HSE06 at r2SCAN's lattice run on HfZrO4 (space group Pc), N on O's site next to Y on Hf's site, polar orthorhombic phase, Hf and Zr in alternate (001) planes, charge 0, at a 3-fold site of O, C1 symmetry finished: N–O bond length at the defect = 1.497 Å
RPBE at r2SCAN's lattice run on hexagonal La2O3 (space group P-3m1), Hf on La's site next to N on O's site, charge +3, at a 4-fold site of O, C1 symmetry finished: N–O bond length at the defect = 1.379 Å
PBEsol at r2SCAN's lattice run on bixbyite In2O3 (space group Ia-3), N on O's site next to Ti on In's site, charge +3, C1 symmetry finished: N–O bond length at the defect = 1.349 Å
PBEsol at r2SCAN's lattice run on o-HfO2 (space group Pca2_1), tantalum at the hafnium position next to nitrogen at the oxygen position, defect charge +2, O site with CN = 3, C1 point symmetry finished: N–O bond length at the defect = 1.523 Å